DFT results

Formula & Space group & Functional & Remark & Net moment [μB per atom] \\
\hline
ScTiN2 & P4/mmm & r²SCAN & - & 0.00 \\
MnP-type cobalt monoarsenide & - & r²SCAN & - & 0.17 \\
triclinic Ag$_{2}$ZnGeTe$_{2}$Se$_{2}$ & P1, #1 & r²SCAN+rVV10 & - & 0.00 \\
tetragonal Y$_{4}$In$_{2}$O & I4/mmm, #139 & r²SCAN & - & 0.00 \\
chromium(III) vanadate-III & - & r²SCAN+U+rVV10 & - & 0.00 \\
monoclinic Sc$_{3}$MoN$_{4}$ & P2/c, #13 & HSE & - & 0.00 \\
orthorhombic CrFe$_{3}$B$_{2}$ & Fmm2, #42 & r²SCAN & - & 1.21 \\
triclinic Pm$_{16}$MoSe$_{7}$O$_{48}$ & P-1, #2 & r²SCAN & 4f moments left out & 0.00 \\